DFT results

SevenNet-l3i5 (machine-learned potential) run on Ru2CoNi [Pmmm, No. 47], (110) surface, 4.2 Å film finished: surface energy per unit area = 1.98 J m⁻²
PBEsol+D3(BJ) run on hexagonal zinc monoselenide, (10-10) surface, 10.5 Å film (remark: doubtful: it includes the strain energy of another functional's geometry) finished: surface energy per unit area = 0.68 J m⁻²; vs measured: ZnSe (F-43m): surface energy = 0.6 J/m² ((110) face, fracture energy, fracture experiments)
DFT-PBE run on Fe2CoAg [Pmmm, No. 47], (110) surface, 6.4 Å film finished: surface energy per unit area = 1.62 J m⁻²
DFT-r2SCAN run on ordered Mg0.2Cd0.4Zn0.4Te [R3m, No. 160], (11-20) surface, 6.7 Å film finished: surface energy per unit area = 0.31 J m⁻²
PET-OMat-S (machine-learned potential) run on In2AlN3 [Imm2, No. 44], (010) surface, 20.3 Å film finished: surface energy per unit area = 1.48 J m⁻²
PET-OMAD-S (machine-learned potential) run on TiGe2O6 [C2, No. 5], (001) surface, 17.3 Å film finished: surface energy per unit area = 0.70 J m⁻²
DFT-PBE run on Mo2As2O [R-3m], (0001) surface, 6.3 Å film (remark: doubtful: it includes the strain energy of another functional's geometry) finished: surface energy per unit area = 0.60 J m⁻²
DFT-PBE run on Zr2PtNiSn2 [R3m, No. 160], (11-20) surface, 8.9 Å film finished: surface energy per unit area = 1.74 J m⁻²
PET-OMAD-S (machine-learned potential) run on ordered SnSe0.5Te0.5 [R-3m, No. 166], (11-20) surface, 8.8 Å film finished: surface energy per unit area = 0.30 J m⁻²
rSCAN run on Zn3SSe2 [Cmc21, No. 36], (100) surface, 11.7 Å film (remark: doubtful: it includes the strain energy of another functional's geometry) finished: surface energy per unit area = 0.39 J m⁻²
DFT (LDA) run on In2Bi [P-6m2, No. 187], (11-20) surface, 10.9 Å film (remark: doubtful: it includes the strain energy of another functional's geometry) finished: surface energy per unit area = 0.45 J m⁻²
PET-OMAD-S (machine-learned potential) run on ordered Hf0.5Zr0.5N [P-6m2, No. 187], (11-20) surface, 6.3 Å film finished: surface energy per unit area = 2.48 J m⁻²
DFT-PBE run on 2H-CuAlO2 [P63/mmc], (11-20) surface, 5.8 Å film finished: surface energy per unit area = 1.16 J m⁻²
optB88-vdW run on ordered Sr0.2Ca0.8S [R-3m, No. 166], (11-20) surface, 6.1 Å film (remark: doubtful: it includes the strain energy of another functional's geometry) finished: surface energy per unit area = 1.20 J m⁻²
CHGNet 0.3.0 (machine-learned potential) run on L12 Fe3Ni, (111) surface, 4.1 Å film finished: surface energy per unit area = 1.19 J m⁻²
PET-OMat-S (machine-learned potential) run on MgSiP2 (magnesium silicon diphosphide) [R-3m, No. 166], (10-10) surface, 7.1 Å film finished: surface energy per unit area = 0.83 J m⁻²
PET-OMat-S+D3(BJ) (machine-learned potential) run on zinc-blende GaSb [F-43m], (110) surface, 11.0 Å film finished: surface energy per unit area = 0.67 J m⁻²
DFT-PBEsol run on HfO2 (hafnium dioxide) [P42/nmc, No. 137], (100) surface, 10.7 Å film finished: surface energy per unit area = 1.23 J m⁻²
DFT-r2SCAN run on Ag2In3 [P-3m1, No. 164], (0001) surface, 5.8 Å film finished: surface energy per unit area = 0.48 J m⁻²
DFT-PBEsol run on SrCa2F6 [I4/mmm], (100) surface, 7.8 Å film finished: surface energy per unit area = 0.59 J m⁻²
PET-OMat-S (machine-learned potential) run on Li3Mg2 [C2/m, No. 12], (001) surface, 8.9 Å film finished: surface energy per unit area = 0.65 J m⁻²
DFT-PBE run on Bi2O2Te [I4/mmm], (100) surface, 5.9 Å film (remark: doubtful: it includes the strain energy of another functional's geometry) finished: surface energy per unit area = 0.81 J m⁻²
PET-OMat-S (machine-learned potential) run on Ag2PAs2Br [Pmn21, No. 31], (100) surface, 7.4 Å film (remark: doubtful: the cells may differ in a second way, such as a distortion that only some of them made, so their differences needn't come from the stated change) finished: surface energy per unit area = -0.06 J m⁻²
MACE-MPA-0 (machine-learned potential) run on AgReO4 [I41/a], (001) surface, 11.6 Å film finished: surface energy per unit area = 0.25 J m⁻²